r2SCAN predicts that the molybdenum ruthenium beryllium boride Mo2Ru5BeB2 in P4/mbm has a ΔEf of -0.32 eV atom⁻¹.